First-principles data

Within r2SCAN+rVV10, RbKZn2As2 (space group P-3m1) is found to have an average Bader volume per Rb atom of 28.4 Å³, an average Bader volume per K atom of 21.6 Å³, an average Bader volume per Zn atom of 19.8 Å³ and an average Bader volume per As atom of 35.4 Å³.
Within DFT-r2SCAN, rhombohedral CsCuH2 (space group R-3m) is found to have a conduction-band effective mass of 0.87 mₑ.
Within r2SCAN shifted to the HSE06 gap, monoclinic ordered Cs0.5Rb1.5ZnPb (space group Pm) is found to have a theoretical onset–gap separation (E_onset − E_gap) of 0.37 eV, a photon energy at which the direct absorption coefficient reaches 10 μm⁻¹ of 1.46 eV, an α_dir(589 nm) of 64 per μm and a limiting efficiency of a 0.5-micrometre-thick solar cell based on the direct absorption spectrum of 12.6 %.
Within DFT-r2SCAN, monoclinic La3Cu4Zn7 (space group C2/m) is found to have an average Bader volume per La atom of 21.9 Å³, an average Bader volume per Cu atom of 17.5 Å³ and an average Bader volume per Zn atom of 17.2 Å³.
orthorhombic BaPd2Zn2 (space group Fddd) was studied in DFT-r2SCAN, where its perceptual lightness L* equals 78, its a* equals 1, its CIELAB b* (+ yellow, − blue) equals 9 and its C* equals 9.
tetragonal Ni3Zn2Ga (space group P4/mmm) was studied in DFT-r2SCAN, where its mean Bader charge on nickel atoms equals -0.27 e, its mean Bader charge on zinc atoms equals 0.24 e and its mean Bader charge on gallium atoms equals 0.34 e.
Within DFT-r2SCAN, tetragonal Co2PdAl3 (space group P4/mmm) is found to have a bulk modulus B_0 of 174 GPa.
Within r2SCAN+U, cubic Cu6FeO8 (space group Fm-3m) is found to have an ε_2^inter(0.5 eV) of 5.8, an ε_2^inter(0.75 eV) of 6.7, an ε_2^inter(1 eV) of 7.6, an ε_2^inter(1.25 eV) of 5.7, an ε_2^inter(1.5 eV) of 3.0 and an ε_2^inter(2 eV) of 3.1.
Within r2SCAN+rVV10 shifted to the HSE06 gap, Ba2OSe (space group Cmc21) is found to have a photon energy at which the direct absorption coefficient reaches 1 μm⁻¹ of 3.13 eV, a theoretical onset–gap separation (E_onset − E_gap) of 0.16 eV, a photon energy at which the direct absorption coefficient reaches 10 μm⁻¹ of 3.81 eV, an α_dir(589 nm) of 0.00 per μm and a limiting efficiency of a 0.5-micrometre-thick solar cell based on the direct absorption spectrum of 3.0 %.
CaSnN2 (space group Pna21) was studied in DFT-r2SCAN, where its energy offset between the first and second valence bands equals 0.07 eV.
Within DFT-r2SCAN, monoclinic NaAlUO5 (space group C2/c) is found to have a mean Bader charge on sodium atoms of 0.90 e, a mean Bader charge on aluminum atoms of 2.56 e, a mean Bader charge on uranium atoms of 3.07 e and a mean Bader charge on oxygen atoms of -1.31 e.
monoclinic ZnScMo3O8 (space group Cc) was studied in r2SCAN+U, where its number of electrons in occupied 2p states per O atom equals 5.0 and its DOS-weighted average of E − E_VBM over occupied O 2p states equals -4.07 eV.
tetragonal Ag2AuIn (space group I-4m2) was studied in DFT-r2SCAN, where its D(E_F) with spin-orbit interaction equals 0.27 per eV per atom.
monoclinic Sc4NCl5 (space group C2/m) was studied in DFT-r2SCAN, where its D(E_F) equals 0.14 per eV per atom.
tetragonal MgFePd2 (space group P4/mmm) was studied in DFT-r2SCAN, where its D(E_F) equals 0.54 per eV per atom.
Within DFT-r2SCAN, LaAg2Si2 (space group P4/nmm) is found to have a real dielectric function ε_1(633 nm) of 2.9 and an absorptive part ε_2 of the complex permittivity for 633 nm light of 21.
Within r2SCAN+rVV10, orthorhombic K2CuTaSe4 (space group Fddd) is found to have a bulk modulus B_0 of 23 GPa.
orthorhombic HfNb8B12 (space group Immm) was studied in DFT-r2SCAN, where its orbital-resolved DOS at E_F for Hf 5d (eV⁻¹ per Hf atom) equals 0.22, its orbital-resolved DOS at E_F for Nb 4d (eV⁻¹ per Nb atom) equals 0.49 and its orbital-resolved DOS at E_F for B 2p (eV⁻¹ per B atom) equals 0.064.
triclinic Y4MgMn3O12 (space group P-1) was studied in r2SCAN+U shifted to the HSE06 gap, where its theoretical onset–gap separation (E_onset − E_gap) equals 0.26 eV, its photon energy at which the direct absorption coefficient reaches 10 μm⁻¹ equals 2.26 eV, its α_dir(589 nm) equals 8.6 per μm and its limiting efficiency of a 0.5-micrometre-thick solar cell based on the direct absorption spectrum equals 20.3 %.
hexagonal ScZr11 (space group P6/mmm) was studied in DFT-r2SCAN, where its E_f equals 0.0 eV per atom.
Within r2SCAN shifted to the HSE06 gap + spin-orbit coupling, CeUO5 (space group C2/c) is found to have a RI at 589 nm (along c) of 2.16, a refractive index n_b at 589 nm of 2.31 and an index of refraction for 589 nm light polarized perpendicular to the bc-plane of 2.45.
hexagonal Zr6NiSe2 (space group P-62m) was studied in DFT-r2SCAN, where its unscreened Drude plasma frequency ħω_p equals 2.96 eV, its unscreened plasma energy (minimum over polarisation directions) equals 1.15 eV, its position of the lowest plasmon resonance equals 18.65 eV, its localised surface plasmon Q factor (−ε_1/ε_2) for 633 nm light equals 0.04, its solar absorptivity of the opaque material equals 42 % and its visible light transmittance of a 10 nm film equals 22 %.
Within DFT-HSE06, RbHgMnBr5 (space group C2/c) is found to have a theoretical smallest direct gap of 2.49 eV and a theoretical energy gap including spin-orbit interaction of 2.46 eV.
ScBr4 (space group C2/m) was studied in r2SCAN+rVV10, where its average Bader volume per Sc atom equals 10.2 Å³ and its average Bader volume per Br atom equals 37.1 Å³.